DFT results

PBEsol (partly with r2SCAN force constants) + T-matrix and Boltzmann transport run on cubic aluminum monophosphide, germanium substituting for aluminum, defect charge +1, carrier-phonon scattering not included (remark: the same calculation in r2SCAN missed its lab check on dopants that give free carriers; the defect's scattering is probably a little low) finished: defect density required to reduce the lattice thermal conductivity by 10% at 300 K = 1.6e+19 per cm³, defect density required to reduce the lattice thermal conductivity by 50% at 300 K = 2.4e+20 per cm³
r2SCAN + T-matrix and Boltzmann transport run on alpha-gallium sesquioxide, boron substituting for gallium, neutral charge state, relaxed off-site B, orientation-averaged (remark: this method missed its lab check; the change in the bonds probably reaches beyond the atoms calculated) finished: defect density required to reduce the lattice thermal conductivity by 10% at 300 K = 5.8e+19 per cm³, defect density required to reduce the lattice thermal conductivity by 50% at 300 K = 1e+21 per cm³
PBEsol (partly with r2SCAN force constants) + T-matrix and Boltzmann transport run on MgO (space group Fm-3m), N on O's site, neutral, 1 unpaired electron (remark: the same calculation in r2SCAN missed its lab check; leaves out scattering by the defect's spin or reorientation; the change in the bonds probably reaches beyond the atoms calculated; sensitive to a small gap between the defect's levels) finished: defect density required to reduce the lattice thermal conductivity by 10% at 300 K = 5.5e+19 per cm³, defect density required to reduce the lattice thermal conductivity by 50% at 300 K = 8.3e+20 per cm³
r2SCAN + T-matrix and Boltzmann transport run on 4H-carborundum (space group P6_3mc, #186), molybdenum interstitial defect, polytype 4H, charge state 0, directional avg. (remark: this method missed its lab check) finished: defect density required to reduce the lattice thermal conductivity by 10% at 300 K = 2.4e+18 per cm³, defect density required to reduce the lattice thermal conductivity by 50% at 300 K = 3.6e+19 per cm³
HSE06 (partly with r2SCAN force constants) + T-matrix and Boltzmann transport run on wurtzite beryllium monoxide (space group P6_3mc, #186), silicon substituting for beryllium, charge state 0, orientational average (remark: the same calculation in r2SCAN missed its lab check) finished: defect density required to reduce the lattice thermal conductivity by 10% at 300 K = 4.5e+18 per cm³, defect density required to reduce the lattice thermal conductivity by 50% at 300 K = 4.9e+19 per cm³
r2SCAN + T-matrix and Boltzmann transport run on zinc-blende GaP (space group F-43m), Mo on Ga's site, charge +1, 2 unpaired electrons, no free-carrier scattering (remark: this method missed its lab check on dopants that give free carriers; the defect's scattering is probably a little low; leaves out scattering by the defect's spin or reorientation) finished: defect density required to reduce the lattice thermal conductivity by 10% at 300 K = 1.5e+19 per cm³, defect density required to reduce the lattice thermal conductivity by 50% at 300 K = 1.9e+20 per cm³
r2SCAN + T-matrix and Boltzmann transport run on rhombohedral IGZO (ZnInGaO4) (space group R3m, #160), sodium substituting for indium, ordered host, defect charge -2, carrier scattering of phonons omitted, direction-averaged (remark: this method missed its lab check on dopants that give free carriers; the defect's scattering is probably a little low; the change in the bonds probably reaches beyond the atoms calculated; the real, disordered material conducts heat much less well) finished: defect density required to reduce the lattice thermal conductivity by 10% at 300 K = 5.9e+19 per cm³, defect density required to reduce the lattice thermal conductivity by 50% at 300 K = 9.3e+20 per cm³
PBEsol (partly with r2SCAN force constants) + T-matrix and Boltzmann transport run on wurtzite AlN (space group P63mc), Mo on Al's site, charge +3, no free-carrier scattering, averaged over directions (remark: the same calculation in r2SCAN missed its lab check on dopants that give free carriers; the defect's scattering is probably a little low; from a small supercell, whose images affect the defect strongly) finished: defect density required to reduce the lattice thermal conductivity by 10% at 300 K = 3.3e+18 per cm³, defect density required to reduce the lattice thermal conductivity by 50% at 300 K = 4.3e+19 per cm³
PBEsol (partly with r2SCAN force constants) + T-matrix and Boltzmann transport run on zinc-blende indium monophosphide (space group F-43m, #216), antimony substituting for phosphorus, electrically neutral (remark: the same calculation in r2SCAN missed its lab check) finished: defect density required to reduce the lattice thermal conductivity by 10% at 300 K = 2.4e+18 per cm³, defect density required to reduce the lattice thermal conductivity by 50% at 300 K = 7.2e+19 per cm³
r2SCAN + T-matrix and Boltzmann transport run on wurtzite GaN (space group P63mc), As on N's site, neutral, averaged over directions (remark: this method missed its lab check) finished: defect density required to reduce the lattice thermal conductivity by 10% at 300 K = 7.1e+18 per cm³, defect density required to reduce the lattice thermal conductivity by 50% at 300 K = 1.2e+20 per cm³
PBEsol (partly with r2SCAN force constants) + T-matrix and Boltzmann transport run on corundum (aluminum(III) oxide), antimony substituting for aluminum, q = +2, w/o free-carrier scattering, directional avg. (remark: the same calculation in r2SCAN missed its lab check on dopants that give free carriers; the defect's scattering is probably a little low) finished: defect density required to reduce the lattice thermal conductivity by 10% at 300 K = 2.4e+19 per cm³, defect density required to reduce the lattice thermal conductivity by 50% at 300 K = 4e+20 per cm³
r2SCAN + T-matrix and Boltzmann transport run on zinc-blende GaAs (space group F-43m), Pd on Ga's site, charge -1, no free-carrier scattering (remark: this method missed its lab check on dopants that give free carriers; the defect's scattering is probably a little low; rough, as its electronic state depends on the k-points; rough, as an atom is too loosely held to be harmonic; sensitive to a small gap between the defect's levels) finished: defect density required to reduce the lattice thermal conductivity by 10% at 300 K = 4.3e+18 per cm³, defect density required to reduce the lattice thermal conductivity by 50% at 300 K = 7.3e+19 per cm³
HSE06 (partly with r2SCAN force constants) + T-matrix and Boltzmann transport run on cubic diamond (carbon), substitutional nitrogen, zero net charge, N↑ − N↓ = 1 (remark: the same calculation in r2SCAN missed its lab check; leaves out scattering by the defect's spin or reorientation; from a small supercell, whose images affect the defect strongly) finished: defect density required to reduce the lattice thermal conductivity by 10% at 300 K = 5.5e+18 per cm³, defect density required to reduce the lattice thermal conductivity by 50% at 300 K = 8.6e+19 per cm³
r2SCAN + T-matrix and Boltzmann transport run on zinc-blende GeSi (space group F-43m), Nb on Ge's site, ordered model, charge -1, 2 unpaired electrons, no free-carrier scattering (remark: this method missed its lab check on dopants that give free carriers; leaves out scattering by the defect's spin or reorientation; the real, disordered material conducts heat much less well) finished: defect density required to reduce the lattice thermal conductivity by 10% at 300 K = 3.2e+18 per cm³, defect density required to reduce the lattice thermal conductivity by 50% at 300 K = 5e+19 per cm³
r2SCAN + T-matrix and Boltzmann transport run on baddeleyite-type hafnium(IV) oxide, magnesium substituting for hafnium, q = -2, w/o free-carrier scattering, directional avg. (remark: this method missed its lab check on dopants that give free carriers; the defect's scattering is probably a little low; the host's anharmonic force constants fit less well than usual) finished: defect density required to reduce the lattice thermal conductivity by 10% at 300 K = 5.4e+19 per cm³, defect density required to reduce the lattice thermal conductivity by 50% at 300 K = 7.8e+20 per cm³
HSE06 (partly with r2SCAN force constants) + T-matrix and Boltzmann transport run on c-boron nitride, silicon substituting for boron, defect charge +1, carrier-phonon scattering not included (remark: the same calculation in r2SCAN missed its lab check on dopants that give free carriers; the defect's scattering is probably a little low) finished: defect density required to reduce the lattice thermal conductivity by 10% at 300 K = 9.8e+18 per cm³, defect density required to reduce the lattice thermal conductivity by 50% at 300 K = 2e+20 per cm³
r2SCAN + T-matrix and Boltzmann transport run on cubic BAs (space group F-43m), C on B's site, charge +1, no free-carrier scattering (remark: this method missed its lab check on dopants that give free carriers) finished: defect density required to reduce the lattice thermal conductivity by 10% at 300 K = 8.1e+18 per cm³, defect density required to reduce the lattice thermal conductivity by 50% at 300 K = 8.8e+19 per cm³
HSE06 (partly with r2SCAN force constants) + T-matrix and Boltzmann transport run on bixbyite diindium trioxide, zinc substituting for indium, In site with C2 symmetry, charge state -1, free-carrier scattering neglected (remark: the same calculation in r2SCAN missed its lab check on dopants that give free carriers; the defect's scattering is probably a little low) finished: defect density required to reduce the lattice thermal conductivity by 10% at 300 K = 3.1e+20 per cm³
PBEsol (partly with r2SCAN force constants) + T-matrix and Boltzmann transport run on diamond cubic elemental silicon, substitutional tungsten, charge state 0, 2 unpaired spins (remark: the same calculation in r2SCAN missed its lab check; leaves out scattering by the defect's spin or reorientation; from a small supercell, whose images affect the defect strongly) finished: defect density required to reduce the lattice thermal conductivity by 10% at 300 K = 1.3e+18 per cm³, defect density required to reduce the lattice thermal conductivity by 50% at 300 K = 3.9e+19 per cm³
HSE06 (partly with r2SCAN force constants) + T-matrix and Boltzmann transport run on monoclinic zirconium(IV) oxide (space group P2_1/c, #14), magnesium substituting for zirconium, q = -2, w/o free-carrier scattering, directional avg. (remark: the same calculation in r2SCAN missed its lab check on dopants that give free carriers; the defect's scattering is probably a little low; the host's anharmonic force constants fit less well than usual) finished: defect density required to reduce the lattice thermal conductivity by 10% at 300 K = 6.6e+19 per cm³
PBEsol (partly with r2SCAN force constants) + T-matrix and Boltzmann transport run on diamond-cubic germanium, substitutional tin, electrically neutral (remark: the same calculation in r2SCAN missed its lab check; the host's gap nearly or wholly closes in this functional) finished: defect density required to reduce the lattice thermal conductivity by 10% at 300 K = 3.9e+19 per cm³
PBEsol (partly with r2SCAN force constants) + T-matrix and Boltzmann transport run on beta-trisilicon tetranitride (space group P6_3/m, #176), hydrogen substituting for nitrogen, site: N 2c (3-fold axis), charge state: +2, w/o free-carrier scattering, directional avg. (remark: the same calculation in r2SCAN missed its lab check on dopants that give free carriers; the defect's scattering is probably a little low; this method makes the pure crystal's conductivity far too high; a defect's relative effect may be much too large; rough, as a distortion around the defect is nearly unstable) finished: defect density required to reduce the lattice thermal conductivity by 10% at 300 K = 6.7e+18 per cm³, defect density required to reduce the lattice thermal conductivity by 50% at 300 K = 9.4e+19 per cm³
PBEsol (partly with r2SCAN force constants) + T-matrix and Boltzmann transport run on wurtzite zinc monoxide, arsenic substituting for oxygen, q = -1, w/o free-carrier scattering, directional avg. (remark: the same calculation in r2SCAN missed its lab check on dopants that give free carriers; the defect's scattering is probably a little low) finished: defect density required to reduce the lattice thermal conductivity by 10% at 300 K = 7.6e+18 per cm³, defect density required to reduce the lattice thermal conductivity by 50% at 300 K = 1.5e+20 per cm³